[r2SCAN] magnesium cadmium zinc sulfide MgCd₂ZnS₄ (Pmm2): formation energy per atom = -1.1 eV atom⁻¹
[HSE06] Sn₅S₂Se₂Te (R3m): formation energy per atom = -0.3 eV atom⁻¹
[r2SCAN] yttrium indium selenide YInSe₂ (R3m): formation energy per atom = -1.5 eV atom⁻¹
[HSE06] BSiSbN₄ (R3) (remark: doubtful): formation energy per atom = -0.3 eV atom⁻¹